First-principles data

* Li3CuCl4 (I-42m): PET-OMat-S (machine-learned potential) volume 20 Å³ per atom
* fcc Al, -3.6% uniaxial strain parallel to [111]: LAK (remark: doubtful: the k-mesh, or the interpolation on it, may be too coarse) energy relative to the unstrained cell 11.03 meV/atom, uniaxial stress, positive in tension -6.544 GPa